First-principles data

| Compound | Case | Method | Remark | Result |
|---|---|---|---|---|
| initially bare Si(100), with buckled dimers (p(2×2)), after adding 16.9 F per nm² | one impact of a neutral 25 eV Ar atom, incident along the normal, aimed at a point 0.1 Å from the highest Si atom, on a line that passes 1.43 Å from F 0.7 Å above the top and 1.53 Å from F 0.7 Å above the top, slab at 0 K, depths below the host's highest atom, negative above it | r²SCAN molecular dynamics | the total energy wasn't well conserved; one trajectory, not a mean | kinetic energy of the target slab 81.4 fs into the simulation 8.36 eV; kinetic energy of the target slab 111.3 fs into the simulation 7.81 eV; kinetic energy of the target slab 152.5 fs into the simulation 7.86 eV; kinetic energy of the target slab 527.3 fs into the simulation 5.05 eV |
| (0001) surface of α-quartz SiO2 with 9.7 geminal silanols per nm², after 6.3 OH/nm² have been substituted by F | one impact of a neutral 25 eV Ar atom, incident along the normal, aimed at a point 0.1 Å from the highest Si atom, on a line that passes 1.10 Å from F 0.1 Å above the top and 1.50 Å from O 0.4 Å below the top, slab at 0 K, depths below the host's highest atom, negative above it | r²SCAN molecular dynamics | the total energy wasn't well conserved; one trajectory, not a mean | kinetic energy of the target slab 511.8 fs into the simulation 4.10 eV |